{"compound": "W₄VSi₃", "space_group": "#140", "method": "r2SCAN+SOC", "density of states within about 0.4 eV of the Fermi energy [states/eV per atom]": 0.508}
{"compound": "Al₃Ga₂NiSc₃", "space_group": "#157", "system": "point defect Hg_Ga, 1 in 6", "method": "r2SCAN+SOC", "density of states within about 0.4 eV of the Fermi energy [states/eV per atom]": 0.316}
{"compound": "Zr3AlC2 MAX phase", "space_group": "P63/mmc", "method": "GGA-PBEsol", "density of states within about 0.4 eV of the Fermi energy [states/eV per atom]": 0.329}
{"compound": "SnGa₃La₄", "space_group": "#25", "system": "point defect Cd_Ga (site 1 of 3), 1 in 12", "method": "GGA-PBEsol", "density of states within about 0.4 eV of the Fermi energy [states/eV per atom]": 1.037}